According to optB86b-vdW on r²SCAN geometries, aluminum diffusion via vacancies in dipalladium silicide (Pd₂Si) (space group P6̄2m) (Pd-site substitutional–vacancy pair, vacancy also on the Pd site) (remark: not checked against measurements) has a solute–vacancy binding enthalpy at 0 K (positive when the pair is bound) of 0.17 eV.
At the PBEsol on r²SCAN geometries level, palladium diffusion via vacancies in moly disilicide (MoSi₂) (space group I4/mmm) (Mo-site substitutional–vacancy pair, vacancy also on the Mo site) (remark: not checked against measurements; may not be converged with the cell's size) shows a solute–vacancy binding enthalpy at 0 K (positive when the pair is bound) of 0.25 eV.